Cd1 N6 (C2)
functional: HSE
calculated VBM–CBM gap: 4.14 eV